Calculated properties

At the r2SCAN level, AcAg2BS4 [I222] (-3.6% uniaxial strain along [100], other dimensions held) shows a mean distance to the nearest neighbour of 2.217 Å, a shortest distance from Ag to its first shell of neighbours of 2.512 Å and a longest distance from Ag to its first shell of neighbours of 2.541 Å.

At the r2SCAN+D3(BJ) level, Mg₂TiSnO₆ [R3, no. 146] shows a hole mass (harmonic mean over directions) of 1.687 m_e and a highest zone-centre vibration of the computed cell of 692.2 cm⁻¹.

At the HISS level, Cd₂Zn₃SSe₄ [R3m, no. 160] shows a calculated band gap of 2.3 eV.

At the TM level, Ti₂CoRuPt₂Al₂ [C222, no. 21] (remark: doubtful: it includes the strain energy of another functional's geometry) shows a formation energy of -0.8 eV per atom.